First-principles data

CuGaO2 in R-3m (temperature: 300) was studied in Boltzmann equation in PET-MAD, on a structure that the potential relaxed and DFT didn't, where its mean lattice thermal conductivity κL at 300 K (BTE, machine learning potential) equals 26.21 W/(m K), its lattice thermal conductivity along the most conductive direction at 300 K from the Boltzmann transport equation with a machine-learned potential equals 42.37 W/(m K), its smallest eigenvalue of κ_lat (ML potential, phonon BTE, T = 300 K) equals 18.12 W/(m K), its κph anisotropy ratio (max/min, 300 K, MLFF + BTE) equals 2.34, its average lattice thermal conductivity without isotope scattering at 300 K from the Boltzmann transport equation with a machine-learned interatomic potential equals 26.73 W/(m K) and its mean frequency-normalised phonon linewidth at 300 K from MLIP-based Boltzmann transport equals 2.1 %.

Within r2SCAN+rVV10, Se4SnSr2 in Fd-3m is found to have a mean atomic volume of 32 A^3/atom.

MgRuSi in P4/nmm was studied in a learned potential, Reuss's bound at 300 K, on a structure that the potential relaxed and DFT didn't, where its MLFF Reuss bound on the bulk modulus at T = 300 K equals 109.4 GPa.

AgAsMoO6 in P2_12_12_1 was studied in r2SCAN with independent particles and HSE06's gap, where its high-frequency dielectric constant ε∞ in the independent-particle approximation equals 4.35, its Abbe coefficient equals 13.0, its spread in the absorption edge across light polarizations equals 0.11 eV, its theoretical maximum solar cell efficiency for a film 500 nm thick equals 3.9 % and its α(589 nm) equals 0.00 per μm.

GaPd2Si in Fm-3m was studied in PBEsol, where its density equals 9.18 g/cm³ and its DOS at EF equals 0.32 per eV per atom.

Within r2SCAN, Na2Sb in P-62m is found to have a mean atomic volume of 27 A^3/atom.

CuITe2 in P2_1/c was studied in r2SCAN+rVV10, where its electron DOS mass equals 1.48 m0, its m*e along the lightest axis equals 0.72 m0, its heaviest principal electron mass equals 3.52 m0, its vertical energy gap from the conduction band edge to the next band up equals 0.55 eV, its hole density-of-states effective mass equals 5.31 m0 and its minimum eigenvalue of the hole effective-mass tensor equals 1.09 m0.

Hg2B5O9Cl·H2O in P1 (gap: HSE06, wavelength: 532, thickness: 500) was studied in an independent-particle absorption spectrum (PBEsol, shifted to HSE06's gap), where its Abbe coefficient equals 30.8.